| Crystal | System | Theory | Result |
|---|---|---|---|
| Mg-substituted polar orthorhombic Hf0.5Zr0.5O2 with Mg on 3.12% of cation sites and 1.56% of the O sites vacant to compensate it | (001) film, equibiaxial strain -2%, one SQS realization, cell contents Zr16Hf15MgO63 | r2SCAN+rVV10 | mean net Bader charge of Mg 1.77 e; mean net Bader charge of Hf 2.72 e; mean net Bader charge of Zr 2.68 e; mean net Bader charge of O -1.36 e |
| Mg-substituted polar orthorhombic HfO2 with Mg on 3.12% of cation sites and 1.56% of the O sites vacant to compensate it | (001) film, equibiaxial strain +1%, one SQS realization, cell contents Hf31MgO63 | r2SCAN+rVV10 | mean net Bader charge of Mg 1.77 e; mean net Bader charge of Hf 2.73 e; mean net Bader charge of O -1.37 e |